When Fe2MnAl [F-43m, no. 216] is calculated with DFT (r2SCAN), the absorption of a small sphere in water (400 to 700 nm) is 17 μm²/μm³ and the absorption of a small sphere in water (700 to 1350 nm) is 7.0 μm²/μm³.

We ran r²SCAN+rVV10 on BaCaCuTe3 [Cmcm, no. 63] and found that its absorption of a small sphere in water (400 to 700 nm) is 2.3 μm²/μm³ and its absorption of a small sphere in water (700 to 1350 nm) is 15 μm²/μm³.

When Na2CdSn [P63/mmc, no. 194] is calculated with DFT (r2SCAN), the absorption of a small sphere in water (400 to 700 nm) is 9.8 μm²/μm³ and the absorption of a small sphere in water (700 to 1350 nm) is 2.2 μm²/μm³.

We ran DFT (r2SCAN) on La6CoNiSn2 [I4/mmm, no. 139] and found that its absorption of a small sphere in water (400 to 700 nm) is 14 μm²/μm³ and its absorption of a small sphere in water (700 to 1350 nm) is 5.5 μm²/μm³.

When La3Au2Sn4 [C2/m, no. 12] is calculated with DFT (r2SCAN), the absorption of a small sphere in water (400 to 700 nm) is 14 μm²/μm³ and the absorption of a small sphere in water (700 to 1350 nm) is 5.8 μm²/μm³.

When Pd3Zn5 [Cmmm, no. 65] is calculated with DFT (r2SCAN), the absorption of a small sphere in water (400 to 700 nm) is 25 μm²/μm³ and the absorption of a small sphere in water (700 to 1350 nm) is 3.8 μm²/μm³.

When TaZnAl4 [Pmmm] is calculated with DFT (r2SCAN), the absorption of a small sphere in water (400 to 700 nm) is 8.2 μm²/μm³ and the absorption of a small sphere in water (700 to 1350 nm) is 3.3 μm²/μm³.

When tetragonal SrCrO3 is calculated with r²SCAN+U, the absorption of a small sphere in water (400 to 700 nm) is 6.9 μm²/μm³ and the absorption of a small sphere in water (700 to 1350 nm) is 9.9 μm²/μm³.

We ran DFT (r2SCAN) on CaRhPdSn2 [P4/nmm, no. 129] and found that its absorption of a small sphere in water (400 to 700 nm) is 27 μm²/μm³ and its absorption of a small sphere in water (700 to 1350 nm) is 4.7 μm²/μm³.

When Pd12Cu3Ga [P4/mmm, no. 123] is calculated with DFT (r2SCAN), the absorption of a small sphere in water (400 to 700 nm) is 18 μm²/μm³ and the absorption of a small sphere in water (700 to 1350 nm) is 3.7 μm²/μm³.

When Ca2RhAu3Ge4 [P-4m2] is calculated with DFT (r2SCAN), the absorption of a small sphere in water (400 to 700 nm) is 25 μm²/μm³ and the absorption of a small sphere in water (700 to 1350 nm) is 5.1 μm²/μm³.

When Au4Sn2GeBi [I4/mmm] is calculated with DFT (r2SCAN), the absorption of a small sphere in water (400 to 700 nm) is 6.6 μm²/μm³ and the absorption of a small sphere in water (700 to 1350 nm) is 1.7 μm²/μm³.

When Ag8Zn4Bi [I4/mmm, no. 139] is calculated with DFT (r2SCAN), the absorption of a small sphere in water (400 to 700 nm) is 12 μm²/μm³ and the absorption of a small sphere in water (700 to 1350 nm) is 4.5 μm²/μm³.

We ran r²SCAN+rVV10 on GaSnBiTe [R3m, no. 160] and found that its absorption of a small sphere in water (400 to 700 nm) is 7.1 μm²/μm³ and its absorption of a small sphere in water (700 to 1350 nm) is 0.94 μm²/μm³.

We ran DFT (r2SCAN) on Ti4Pd3Zn2 [P-3m1, no. 164] and found that its absorption of a small sphere in water (400 to 700 nm) is 17 μm²/μm³ and its absorption of a small sphere in water (700 to 1350 nm) is 4.7 μm²/μm³.

When BiAlTaO6 [P312, no. 149] is calculated with DFT (r2SCAN), the absorption of a small sphere in water (400 to 700 nm) is 13 μm²/μm³ and the absorption of a small sphere in water (700 to 1350 nm) is 5.5 μm²/μm³.

When Ca4YS5 [I4/mmm, no. 139] is calculated with DFT (r2SCAN), the absorption of a small sphere in water (400 to 700 nm) is 1.8 μm²/μm³ and the absorption of a small sphere in water (700 to 1350 nm) is 24 μm²/μm³.

When NiRhB [Fdd2, no. 43] is calculated with DFT (r2SCAN), the absorption of a small sphere in water (400 to 700 nm) is 16 μm²/μm³ and the absorption of a small sphere in water (700 to 1350 nm) is 5.5 μm²/μm³.

We ran DFT (r2SCAN) on YPdAl [Pnma] and found that its absorption of a small sphere in water (400 to 700 nm) is 21 μm²/μm³ and its absorption of a small sphere in water (700 to 1350 nm) is 4.9 μm²/μm³.

We ran DFT (r2SCAN) on MgTa5C6 [C2/m] and found that its absorption of a small sphere in water (400 to 700 nm) is 18 μm²/μm³ and its absorption of a small sphere in water (700 to 1350 nm) is 8.6 μm²/μm³.

When MgRuSn [Imma, no. 74] is calculated with DFT (r2SCAN), the absorption of a small sphere in water (400 to 700 nm) is 22 μm²/μm³ and the absorption of a small sphere in water (700 to 1350 nm) is 9.7 μm²/μm³.

We ran DFT (r2SCAN) on Y3GaC [Pm-3m] and found that its absorption of a small sphere in water (400 to 700 nm) is 12 μm²/μm³ and its absorption of a small sphere in water (700 to 1350 nm) is 4.1 μm²/μm³.

When CaW2B6 [Immm, no. 71] is calculated with DFT (r2SCAN), the absorption of a small sphere in water (400 to 700 nm) is 17 μm²/μm³ and the absorption of a small sphere in water (700 to 1350 nm) is 7.5 μm²/μm³.

We ran DFT (r2SCAN) on Ca2RuIrGe2 [Ibam] and found that its absorption of a small sphere in water (400 to 700 nm) is 17 μm²/μm³ and its absorption of a small sphere in water (700 to 1350 nm) is 4.1 μm²/μm³.